ScCoC2 (P4/nmm, no. 129) by TASK -> computed band gap 0.00 eV
AgBi2S3F (P21/m, no. 11), (010) surface, 5.9 Å thick layer by HSE -> computed band gap 1.63 eV
LaRuNiGa2 (P4/nmm, no. 129), (100) surface, 4.3 Å thick layer by r2SCAN+rVV10 -> computed band gap 0.00 eV
Ba2HfS2Se2 (I4/mmm, no. 139) by HSE -> computed band gap 1.44 eV
ThIr2Ge2 (P4/nmm, no. 129) by HSE -> computed band gap 0.00 eV
Pb3Sn2Se2Te3 (R3m), (11-20) surface, 4.4 Å film by HSE -> computed band gap 1.71 eV
TaPdZn2 (P4/mmm, no. 123) by HSE12 -> computed band gap 0.00 eV
Pt2Pd2Sn (C2/m, no. 12), (110) surface, 10.2 Å thick layer by HSE -> computed band gap 0.00 eV
HfTiSnS6 (Cm), sheet, 1 layer by HISS -> computed band gap 1.95 eV
KNaCu2Te2 (P-3m1) by HISS -> computed band gap 2.06 eV
Pb3CdSSe3 (Cm) by HSE -> computed band gap 1.24 eV
Mg4YAg (Pmma, no. 51), (001) surface, 7.6 Å thick layer by HSE -> computed band gap 0.00 eV
Mg2PdAl (P63/mmc, no. 194) by HSE -> computed band gap 0.00 eV
CaPtO3 (P6322, no. 182) by HSE -> computed band gap 3.85 eV
BaAg2Bi2 (P4/nmm, no. 129), (100) surface, 4.9 Å thick layer by HSE -> computed band gap 0.00 eV
Mn2NiO8 (P-3, no. 147), two-dimensional crystal, 2 ML by HSE -> computed band gap 2.02 eV
pentamagnesium digallide (C2/c, no. 15) by HSE -> computed band gap 0.00 eV
NiAsS (Pca21), (100) surface, 5.6 Å film by HSE (remark: doubtful) -> computed band gap 0.24 eV
Ga3BN3P (P3m1), (11-20) surface, 4.8 Å film by vdW-DF2 -> computed band gap 0.96 eV
V8Ga4BC3 (R3m) by DFT-LDA -> computed band gap 0.00 eV
BaPdP (P-6m2), (11-20) surface, 4.2 Å film by HSE -> computed band gap 0.00 eV
CsCdBiBr6 (P312, no. 149), (11-20) surface, 3.6 Å thick layer by HSE -> computed band gap 3.56 eV
CuAl4 (I4/mmm, no. 139), (110) surface, 8.0 Å thick layer by r²SCAN -> computed band gap 0.00 eV
VWAsP (Pmn21, no. 31), (010) surface, 11.4 Å thick layer by r2SCAN+D3(BJ)-ATM -> computed band gap 0.00 eV